First-principles data

crystal, symmetry, theory, remark, result
Zn5InGe, #123, mBEEF, doubtful: it includes the strain energy of another functional's geometry, formation energy 0.13 eV per atom
Ti2ZrMoC4, #47, PET-OMat-S (machine-learned potential), -, lowest zone-center optical phonon frequency (negative if imaginary) 129.3 cm^-1
Ga4Te5Se, #8, r²SCAN+D3(BJ), -, ρ_calc 5.380 g/cm3; ⟨d_NN⟩ 2.568 angstrom; unit-cell edge length a 14.50 angstrom; unit cell dimension b 3.959 angstrom; unit-cell parameter c 10.77 angstrom; β angle of the conventional unit cell 95.91 °
Mo4Cu, #87, PET-OMat-S (machine-learned potential), -, elastic constant C44 77.64 GPa; ν (Hill average) 0.371; polycrystalline longitudinal sound velocity 5.462 km/s; transverse acoustic velocity v_T in polycrystalline form 2.477 km/s; elastic Debye temperature θ_D 335.8 K